| crystal | system | method | remark | result |
|---|---|---|---|---|
| interstitial carbon close to the interface of SiO2 with the (11-20) face of 4H-SiC | 1.3 Å into the amorphous SiO2 from interface 2, bonded to 1 C + 1 H + 1 O + 1 Si at charge +2, bonded to 1 O + 2 Si at charge -2 | r2SCAN | one site in one model; the defect moves or rebonds away from this site; the same calculation in HSE06 missed its lab check | U_eff = E(q+1) + E(q−1) − 2E(q) at q = +1 -0.76 eV |
| N substituting for O near the SiO2/Al0.25Ga0.75N interfaces on both polar faces | SiO2/Al0.25Ga0.75N interface #2 (N-polar, (000-1)), 5.5 Å on the amorphous SiO2 side, bonded to 2 Si | HISS | one site in one model; not converged with the cell's size; an unsure charge correction; the same calculation in HSE06 missed its lab check | U_eff = E(q+1) + E(q−1) − 2E(q) at q = +2 1.05 eV |
| Si vacancy near the relaxed Si0.5Ge0.5(001)/SiO2 interface | 1.8 Å into the Si0.5Ge0.5 from interface 2, at a site bonded to 1 Ge + 1 O + 2 Si | TASK | one site in one model; not converged with the cell's size; the same calculation in HSE06 missed its lab check | U_eff = E(q+1) + E(q−1) − 2E(q) at q = -1 0.54 eV |
| interstitial H near the interface of pseudomorphic Si on Si0.75Ge0.25(001) | 4.1 Å deep in the Si from interface 1, bonds to 2 Si at charge +1 vs. 1 Si at charge -1 | HSE06 | one site in one model; this method missed its lab check | U_eff = E(q+1) + E(q−1) − 2E(q) at q = 0 -0.22 eV |
| interstitial hydrogen near the interfaces of a ZrO2/SiO2 bilayer dielectric on Si(001) | 2.1 Angstrom into the amorphous SiO2 layer from interface 2, the first SiO2–ZrO2 interface, bonded to 1 O at charge +1, to 1 Zr at charge -1 | HISS | one site in one model; the same calculation in HSE06 missed its lab check | U_eff = E(q+1) + E(q−1) − 2E(q) at q = 0 -4.27 eV |
| near-interface Si_Al in an a-Al2O3/a-SiO2 stack | 4.9 Å from interface 2 in a-Al2O3, coordinated by 5 O | r2SCAN | one site in one model; includes a wider rearrangement of the stack; the same calculation in HSE06 missed its lab check | U_eff = E(q+1) + E(q−1) − 2E(q) at q = +1 4.95 eV |
| a Ge vacancy near the interface of HfO2 on Ge(001) | 3.2 Å into the Ge from interface 1, the upper (001) face of Ge against HfO2, at a site bonded to 4 Ge | TASK | one site in one model; includes a wider rearrangement of the stack; an unsure charge correction; the same calculation in HSE06 missed its lab check | U_eff = E(q+1) + E(q−1) − 2E(q) at q = +3 0.21 eV; U_eff = E(q+1) + E(q−1) − 2E(q) at q = +2 0.56 eV; U_eff = E(q+1) + E(q−1) − 2E(q) at q = +1 0.17 eV |
| an O vacancy near the interface of amorphous Al2O3 on β-Ga2O3(-201) | 3.3 Å into the β-Ga2O3 from interface 1, at a site bonded to 3 Ga | HISS | one site in one model; the same calculation in HSE06 missed its lab check | U_eff = E(q+1) + E(q−1) − 2E(q) at q = +1 -0.32 eV |
| near-interface V_Ga at Al2O3/In0.5Ga0.5As(110) | d = 1.0 Å from interface 1 on the In0.5Ga0.5As side, upper In0.5Ga0.5As (110) face contacting Al2O3, 3×As + 1×O coordination | TASK | one site in one model; the defect moves or rebonds away from this site; includes a wider rearrangement of the stack; not converged with the cell's size; the same calculation in HSE06 missed its lab check | U_eff = E(q+1) + E(q−1) − 2E(q) at q = +2 0.19 eV; U_eff = E(q+1) + E(q−1) − 2E(q) at q = +1 0.80 eV; U_eff = E(q+1) + E(q−1) − 2E(q) at q = 0 -0.57 eV |
| interstitial oxygen in amorphous Ga2O3 | at a site where it sits at charge 0 as a peroxide ion, one O bonded to Ga at 1.93 and 1.95 Å, the other O to Ga at 1.93 Å | HSE06 | a learned potential made the glass; not checked against measurements, and a related check on crystals missed; a single hole may be bound too weakly; one site in one model; includes a lasting rearrangement of the glass | U_eff -0.67 eV |
| interstitial-type O defect near the boundary of non-crystalline SiO2 on non-crystalline InGaZnO4 | 1.8 Å from interface 1 in a-SiO2, bonded to 2 Si for q = +2 and to 2 Si for q = -2 | HISS | one site in one model; includes a wider rearrangement of the stack; the defect moves or rebonds away from this site; not converged with the cell's size; the same calculation in HSE06 missed its lab check | U_eff = E(q+1) + E(q−1) − 2E(q) at q = 0 1.63 eV |
| Al vacancy near the interface of Si3N4 on the polar faces of Al0.25Ga0.75N | depth 5.8 Å into Al0.25Ga0.75N from interface 1 (metal-face Al0.25Ga0.75N(0001)/Si3N4 interface), bonded to 4 N | r2SCAN | one site in one model; the defect moves or rebonds away from this site; a broken-symmetry spin state; the same calculation in HSE06 missed its lab check | U_eff = E(q+1) + E(q−1) − 2E(q) at q = +2 -0.03 eV; U_eff = E(q+1) + E(q−1) − 2E(q) at q = +1 -1.14 eV |